PtSe3TeV, I substitutional on Se (I_{Se}) (site 3 of 3) in a sheet, 16.7% I
functional: WC
E_vac − EF: 4.8 eV

FePt2 (I4/mmm), (001) surface plane, 5.7 Å film
functional: LDA+SOC
E_vac − EF: 5.6 eV

Al2BaPt2 (I4/mmm), (101) surface plane, 8.0 Å film
functional: DFT-HSE06
E_vac − EF: 4.0 eV

CaGe2Rh2 (P4/nmm), (100) surface plane, 8.4 Å film
functional: DFT (LDA)
E_vac − EF: 4.3 eV

Mn3Sn2, thin (10-11)-oriented layer, about 9 Å thick, with Ga for the outermost Sn
functional: DFT-PBEsol
remark: doubtful
E_vac − EF: 4.6 eV

CoCuNi2 (I4/mmm), (100) surface plane, 5.2 Å film
functional: DFT-r2SCAN
E_vac − EF: 4.7 eV

MoTa2W2 (R-3m), (10-11) surface plane, 11.3 Å film
functional: DFT-PBEsol
E_vac − EF: 4.0 eV

Al2Cu4Ti3 (P-3m1), (11-20) surface plane, 4.2 Å film
functional: DFT-r2SCAN
E_vac − EF: 4.1 eV

Al2CaZn2, thin (100)-oriented layer, about 8 Å thick
functional: DFT-HSE06
remark: doubtful
E_vac − EF: 3.9 eV

CaIn2Ir4Sn4 (I-42m), (001) surface, 14.5 Å film
functional: DFT-PBEsol
E_vac − EF: 4.7 eV

Mg5Sc4 (I4/mmm), (100) surface, 9.4 Å film
functional: DFT-PBEsol
E_vac − EF: 3.5 eV

Co2Hf3Rh (Cmmm), (010) surface plane, 13.4 Å film
functional: SG4
E_vac − EF: 3.8 eV

AgPd5Sc4 (P4/mmm), (110) surface plane, 9.3 Å film
functional: DFT-PBEsol
E_vac − EF: 3.9 eV

Al2Cu3Ti (P6_3/mmc), (10-10) surface plane, 10.6 Å film
functional: r²SCAN+rVV10
E_vac − EF: 4.5 eV

C2InNb4P (P-6m2), (11-20) surface plane, 4.8 Å film
functional: r²SCAN+SOC
E_vac − EF: 3.9 eV

LaRhSn2 (Cmcm), (001) surface, 4.6 Å film
functional: rev-vdW-DF2
E_vac − EF: 3.9 eV

ordered Mg0.5Zn0.5Ag (Fm-3m), (110) surface plane, 6.8 Å film
functional: DFT-HSE06
E_vac − EF: 4.2 eV

AgPdSr2, thin (110)-oriented layer, about 13 Å thick, with Li for the outermost Ag
functional: DFT-r2SCAN
E_vac − EF: 2.6 eV

PtRu (P4/mmm), (110) surface plane, 9.5 Å film
functional: DFT-PBEsol
E_vac − EF: 5.4 eV

PdSe (palladium(II) selenide) (R3m), (11-20) surface plane, 15.9 Å film
functional: rMS-RPBEl
E_vac − EF: 4.9 eV

BaY4In5 (P4/mmm), (110) surface, 5.3 Å film
functional: DFT-HSE06
E_vac − EF: 3.3 eV

RhCu5 (R32), (10-10) surface, 6.4 Å film
functional: DFT-HSE06
E_vac − EF: 4.4 eV

Ga2SrZn (Cmcm), (001) surface plane, 13.4 Å film
functional: DFT-PBEsol
E_vac − EF: 2.3 eV

AgCu3 (P4/nmm), (101) surface plane, 8.0 Å film
functional: DFT-PBEsol
E_vac − EF: 4.5 eV